Formula, Case, Method, Remark, Result
isolated neutral Ti–I atom pair, "lowest state found, V(r)/(Z_1Z_2e²/4πε_0r)", scalar-relativistic r²SCAN, not checked against measurements, V(r)/[Z₁Z₂e²/(4πε₀r)] at a separation of 0.6 Å 0.0384; V(r)/[Z₁Z₂e²/(4πε₀r)] at a separation of 0.7 Å 0.0264; V(r)/[Z₁Z₂e²/(4πε₀r)] at a separation of 0.8 Å 0.0191; V(r)/[Z₁Z₂e²/(4πε₀r)] at a separation of 0.9 Å 0.0143
isolated neutral As–Tl atom pair, "lowest state found, V(r)/(Z_1Z_2e²/4πε_0r)", scalar-relativistic r²SCAN, "not checked against measurements; lacks spin-orbit coupling, which matters here", V(r)/[Z₁Z₂e²/(4πε₀r)] at a separation of 1.1 Å 0.00398; V(r)/[Z₁Z₂e²/(4πε₀r)] at a separation of 1.2 Å 0.00274; V(r)/[Z₁Z₂e²/(4πε₀r)] at a separation of 1.3 Å 0.00189; V(r)/[Z₁Z₂e²/(4πε₀r)] at a separation of 1.4 Å 0.00130; V(r)/[Z₁Z₂e²/(4πε₀r)] at a separation of 1.5 Å 0.000881; V(r)/[Z₁Z₂e²/(4πε₀r)] at a separation of 1.6 Å 0.000586
an isolated pair of neutral Rh and La atoms, "lowest electronic state found, the interaction energy over the bare nuclei's repulsion", scalar-relativistic r²SCAN, not checked against measurements; r2SCAN's free La atom has a configuration that isn't the lowest in CCSD(T), V(r)/[Z₁Z₂e²/(4πε₀r)] at a separation of 1.8 Å -0.000144; V(r)/[Z₁Z₂e²/(4πε₀r)] at a separation of 2 Å -0.000310
isolated neutral N–Fe atom pair, "lowest state found, V(r)/(Z_1Z_2e²/4πε_0r)", scalar-relativistic r²SCAN, not checked against measurements, V(r)/[Z₁Z₂e²/(4πε₀r)] at a separation of 0.9 Å 0.00968; V(r)/[Z₁Z₂e²/(4πε₀r)] at a separation of 1 Å 0.00543; V(r)/[Z₁Z₂e²/(4πε₀r)] at a separation of 1.1 Å 0.00258; V(r)/[Z₁Z₂e²/(4πε₀r)] at a separation of 1.2 Å 0.000701; V(r)/[Z₁Z₂e²/(4πε₀r)] at a separation of 1.3 Å -0.000545; V(r)/[Z₁Z₂e²/(4πε₀r)] at a separation of 1.4 Å -0.00134
an isolated pair of neutral Xe and Hg atoms, "lowest electronic state found, the interaction energy over the bare nuclei's repulsion", scalar-relativistic r²SCAN, not checked against measurements, V(r)/[Z₁Z₂e²/(4πε₀r)] at a separation of 2.6 Å 5.72e-05; V(r)/[Z₁Z₂e²/(4πε₀r)] at a separation of 2.8 Å 3.32e-05; V(r)/[Z₁Z₂e²/(4πε₀r)] at a separation of 3 Å 1.84e-05; V(r)/[Z₁Z₂e²/(4πε₀r)] at a separation of 3.25 Å 7.85e-06; V(r)/[Z₁Z₂e²/(4πε₀r)] at a separation of 3.5 Å 2.51e-06; V(r)/[Z₁Z₂e²/(4πε₀r)] at a separation of 3.75 Å 4.18e-08
isolated neutral Li–Pt atom pair, "lowest state found, V(r)/(Z_1Z_2e²/4πε_0r)", scalar-relativistic r²SCAN, not checked against measurements, V(r)/[Z₁Z₂e²/(4πε₀r)] at a separation of 0.125 Å 0.358; V(r)/[Z₁Z₂e²/(4πε₀r)] at a separation of 0.15 Å 0.305; V(r)/[Z₁Z₂e²/(4πε₀r)] at a separation of 0.2 Å 0.225; V(r)/[Z₁Z₂e²/(4πε₀r)] at a separation of 0.25 Å 0.172; V(r)/[Z₁Z₂e²/(4πε₀r)] at a separation of 0.3 Å 0.135; V(r)/[Z₁Z₂e²/(4πε₀r)] at a separation of 0.35 Å 0.108
an isolated pair of neutral V and Br atoms, "lowest electronic state found, the interaction energy over the bare nuclei's repulsion", scalar-relativistic r²SCAN, not checked against measurements, V(r)/[Z₁Z₂e²/(4πε₀r)] at a separation of 0.6 Å 0.0395; V(r)/[Z₁Z₂e²/(4πε₀r)] at a separation of 0.7 Å 0.0282; V(r)/[Z₁Z₂e²/(4πε₀r)] at a separation of 0.8 Å 0.0203
isolated neutral Ge–Ge atom pair, "lowest state found, V(r)/(Z_1Z_2e²/4πε_0r)", scalar-relativistic r²SCAN, not checked against measurements, V(r)/[Z₁Z₂e²/(4πε₀r)] at a separation of 0.6 Å 0.0366; V(r)/[Z₁Z₂e²/(4πε₀r)] at a separation of 0.7 Å 0.0251; V(r)/[Z₁Z₂e²/(4πε₀r)] at a separation of 0.8 Å 0.0161; V(r)/[Z₁Z₂e²/(4πε₀r)] at a separation of 0.9 Å 0.0104; V(r)/[Z₁Z₂e²/(4πε₀r)] at a separation of 1 Å 0.00692; V(r)/[Z₁Z₂e²/(4πε₀r)] at a separation of 1.1 Å 0.00467